interstitial N near the interface of amorphous Al2O3 on amorphous InGaZnO4, 1.1 Å into the amorphous InGaZnO4 from interface 1, bonded to 1 Ga + 2 O at charge +3, bonded to 1 Al + 1 Ga + 1 O + 1 Zn at charge -1 by HSE (remark: one site in one model; a metastable level; the glass itself may hold the carrier; a lower electronic state wasn't relaxed; this method missed its lab check; includes rebonding) → unrelaxed trap level (+1 → +2, initial-state geometry) above the valence band top of amorphous InGaZnO4 0.19 eV, E_rel (q: +1 → +2, after the vertical transition) 1.64 eV, offset ΔQ of the potential energy minima in the configuration coordinate diagram, +2/+1 9.1 amu^½ Å
O interstitial near the amorphous SiO2/amorphous InGaZnO4 interface, 4.7 Å into amorphous InGaZnO4 from interface 1, bonded to 1 Ga + 1 In + 1 O at charge +2 and to 2 Ga + 2 In at charge -2 by HSE (remark: one site in one model; a metastable level; includes a wider rearrangement of the stack; not converged with the cell's size; this method missed its lab check; includes rebonding) → unrelaxed trap level (-1 → -2, initial-state geometry) above the valence band top of amorphous InGaZnO4 3.07 eV, E_rel (q: -1 → -2, after the vertical transition) 1.76 eV, unrelaxed trap level (-2 → -1, initial-state geometry) above the valence band top of amorphous InGaZnO4 0.20 eV, E_rel (q: -2 → -1, after the vertical transition) 1.11 eV, offset ΔQ of the potential energy minima in the configuration coordinate diagram, -1/-2 8.0 amu^½ Å